First-principles data

PBEsol predicts that Zn7Al3 [C2/m] (remark: without LO-TO splitting) has a maximum zone-center phonon frequency (no LO-TO splitting) of 273 cm-1.